hydroxylated α-cristobalite SiO2(101) (single silanols, 4.9 OH/nm²), band of the bend of OH bonded to Si (mixed with the Si-O stretch of OH bonded to Si; the lower in wavenumber of 2 such; one mode per cell) at the reacting site after the step O-HfCl3* + H2O2 → O-HfCl2(OOH)* + HCl (earlier: HfCl4 binds at O-H and loses Cl as HCl), 1.6 nm² cell by DFT-PBEsol (remark: not checked against measurements; the product may have lower forms) → IR intensity per cell from the dynamic dipole normal to the surface 66 km/mol